{"compound": "Pd2Ca3", "space_group": "R-3", "system": "(10-11) surface plane", "method": "RPBE", "remark": "on (10−11), nearest to Pd", "final-state energy EFS for N2 dissociation (adjacent fragments, RPBE) [eV]": 0.92}
{"compound": "Ga2Ta6Ge9As", "space_group": "C2", "system": "(001) surface plane", "method": "RPBE", "remark": "on (001), next to Ge and Ta", "final-state energy EFS for N2 dissociation (adjacent fragments, RPBE) [eV]": -0.95}
{"compound": "In4Rh3RuNi4Mg4", "space_group": "P-43m", "system": "(110) surface plane", "method": "RPBE", "remark": "on the Mg2Ni2RuRhIn2 side of (110), next to In, Mg, Ni and Ru", "final-state energy EFS for N2 dissociation (adjacent fragments, RPBE) [eV]": -0.20}
{"compound": "Hf3UC4", "space_group": "Cmmm", "system": "(021) surface plane", "method": "RPBE", "remark": "on (021), next to C, Hf and U", "final-state energy EFS for N2 dissociation (adjacent fragments, RPBE) [eV]": -0.89}
{"compound": "AlRh2Nd2", "space_group": "Fdd2", "system": "(111) surface plane", "method": "RPBE", "remark": "on the Nd side of (111), next to Al, Nd and Rh", "final-state energy EFS for N2 dissociation (adjacent fragments, RPBE) [eV]": -0.45}
{"compound": "Zn3Ni2U", "space_group": "Imm2", "system": "(101) surface plane", "method": "RPBE", "remark": "on the Zn side of (101), next to U and Zn", "final-state energy EFS for N2 dissociation (adjacent fragments, RPBE) [eV]": -1.08}
{"compound": "ThLaGeSi3", "space_group": "Imm2", "system": "(112) surface plane", "method": "RPBE", "remark": "on the Si side of (112), next to La, Si and Th", "final-state energy EFS for N2 dissociation (adjacent fragments, RPBE) [eV]": -0.27}
{"compound": "ZrNi2Zn3", "space_group": "Imm2", "system": "(101) surface", "method": "RPBE", "remark": "on the Ni2Zn side of (101), next to Ni, Zn and Zr", "final-state energy EFS for N2 dissociation (adjacent fragments, RPBE) [eV]": 0.65}